Calculated properties

Calculations on a (111)-oriented surface of HfZrRh2Sb2 (#115) with r2SCAN meta-GGA (remark: may be polar) yield a specific surface energy of 1.89 J m⁻².
With r2SCAN meta-GGA, we obtain for Zn4Si10O23F2 (#1) an E_form of -2.76 eV/atom.
With HSE06 hybrid DFT, we obtain for SrIr2P2 (P3221) a theoretical smallest direct gap of 0.62 eV.
With r²SCAN+rVV10, from the Fermi surface, we obtain for In5F12 (Im-3) an average Drude plasma frequency of 2.11 eV.
With r2SCAN meta-GGA, we obtain for Ba6HfO8 (#225) a κ_ph,a (300 K, r2SCAN BTE) of 1.84 W/mK, a κ_ph(300 K) parallel to b from the Peierls–Boltzmann equation at the r²SCAN level of 1.84 W/mK, a lattice thermal conductivity along [001] at 300 K obtained by solving the BTE with r2SCAN force constants of 1.84 W/mK, a mean free path above which phonons carry half of the heat at 300 K (Boltzmann transport, r²SCAN) of 7.0 nm, an average lattice thermal conductivity κ_L at 300 K without isotope scattering (Boltzmann transport equation, r2SCAN) of 1.84 W/mK and a Γ_4ph/Γ_total of heat-carrying phonons at 300 K (r2SCAN, BTE) of 12.9 %.
Calculations on BaAu2SiSe4 (#23) with DD-r²SCANH with spin-orbit coupling yield a smallest vertical gap relative to the band gap E_g, both from DD-r2SCANH of 0.22 eV.
With r2SCAN meta-GGA, we obtain for a (101)-oriented surface of γ-TiCu a specific surface energy of 2.30 J m⁻².
Calculations on TlCuZnI4 (#23) with r2SCAN meta-GGA yield an atomic volume of 36.9 Å3/atom.
Calculations on a (411)-oriented surface of RbIn5Te8 (#119) with r²SCAN+rVV10 (remark: may be polar) yield a specific surface energy of 0.43 J m⁻².
With r2SCAN meta-GGA, we obtain for Na3LuAt6 (#12) a calculated density of 5.98 g/cc and an energy above the convex hull of competing phases of 11 meV/atom.
With HSE06 hybrid DFT, we obtain for SrCdO2 (#62) a theoretical E_g of 2.02 eV.
With r²SCAN+rVV10, we obtain for Mg2Zn3O8H8Br4Cl2 (#2) a net magnetic moment μ of 0.00 μB/atom.